Simulation summary

[r2SCAN on HSE06 geometries] monoclinic hafnia in P21/c, monoclinic, La on the Hf site next to a Li interstitial, charge +2, spin 1, about C1 symmetry, nucleus: O with 1 O at 2.10 Å and 4 Hf at 2.17 to 2.49 Å, 4.81 Å from the atom with the most spin (remark: in a test radical the isotropic part was over 25% off the all-electron value): isotropic part of the ¹⁷O hyperfine tensor = -45.0 MHz, ¹⁷O anisotropic HFCC A_aniso (A∥ = A_iso + 2A_aniso) = -35.7 MHz